DFT results

DFT-LDA gives tetragonal ZnCr2Sc in P4/nmm (compare: mixture) a DFT-LDA atomic volume of 13.75 Å³ per atom, an E_f (LDA) of -0.048 eV/atom and a maximum atomic moment m_max within the LDA of 0.00 Bohr magnetons.

In experiments on Sc2S3 (Fddd), the formation enthalpy is -1171.5 kJ/mol (298 K). DFT-LDA predicts that rhombohedral Sc2S3 in R-3 (compare: structure) has a DFT-LDA atomic volume of 20.39 Å³ per atom and an E_f (LDA) of -1.997 eV/atom.

DFT-LDA predicts that MnCu2 in Pbcm (compare: mixture) has a DFT-LDA atomic volume of 10.59 Å³ per atom, an E_f (LDA) of 0.129 eV/atom and a maximum atomic moment m_max within the LDA of 0.00 Bohr magnetons.

DFT-LDA gives trigonal B5C2N5 in P3m1 (compare: mixture) a DFT-LDA atomic volume of 5.72 Å³ per atom and an E_f (LDA) of -1.231 eV/atom.